First-principles data

[DFT (PBEsol)] Au2CaSiTe4 [I-42m] (remark: without LO-TO splitting): maximum zone-center phonon frequency (no LO-TO splitting) = 335 cm-1
[DFT (r2SCAN)] BaCuSn3 [I4mm], (100) biaxial strain, ε = -0.5% (remark: without LO-TO splitting): maximum zone-center phonon frequency (no LO-TO splitting) = 169 cm-1
[MEAM (force field)] Mn3FeNi2 [P4/mmm], under biaxial strain of +3% in the (110) plane, other dimensions fixed (remark: without LO-TO splitting): maximum zone-center phonon frequency (no LO-TO splitting) = 290 cm-1
[HISS] La3RuZn2 [P4/mmm] (remark: without LO-TO splitting): maximum zone-center phonon frequency (no LO-TO splitting) = 143 cm-1
[hybrid DFT (HSE06)] NbGa3 [I4/mmm], uniaxial ε_[001] = +1.6%, ε_⊥ = 0 (remark: without LO-TO splitting): maximum zone-center phonon frequency (no LO-TO splitting) = 248 cm-1
[PET-MAD-S 1.6 (machine-learned potential)] Hf6PtAl2 [P-62m] (remark: without LO-TO splitting): maximum zone-center phonon frequency (no LO-TO splitting) = 307 cm-1
[DFT (PBEsol)] LaNiAl4Ge2 [R-3m] (remark: without LO-TO splitting): maximum zone-center phonon frequency (no LO-TO splitting) = 329 cm-1
[MACE-MPA-0+D3(BJ) (machine-learned potential)] Ca2AsPS6 [R3], -1% biaxial strain in the (0001) plane (remark: without LO-TO splitting): maximum zone-center phonon frequency (no LO-TO splitting) = 520 cm-1
[DFT (r2SCAN)] CsH2N [P1] (remark: without LO-TO splitting): maximum zone-center phonon frequency (no LO-TO splitting) = 3430 cm-1
[hybrid DFT (HSE06)] CsK2RbAu2P2 [Pm], (001) biaxial strain, ε = -2% (remark: without LO-TO splitting): maximum zone-center phonon frequency (no LO-TO splitting) = 309 cm-1
[DFT (PBEsol)] Ag6TeS6 [R-3m] (remark: without LO-TO splitting): maximum zone-center phonon frequency (no LO-TO splitting) = 326 cm-1
[DFT (PBEsol)] ordered Ga0.5Al0.5P [C2/m], external pressure of 2 GPa (remark: without LO-TO splitting): maximum zone-center phonon frequency (no LO-TO splitting) = 477 cm-1